When CoRhFeSi in F-43m (uniaxial [001] strain of -2%) is calculated with MACE-MPA-0 (machine-learned potential), the frequency of the lowest Γ-point optical mode (negative values denote imaginary frequencies) is 179.9 cm⁻¹. We ran rVV10 on Bi2SSeTe in P21/m (remark: without LO-TO splitting) and found that its highest phonon wavenumber at q = 0 (without LO–TO splitting) is 217 cm⁻¹.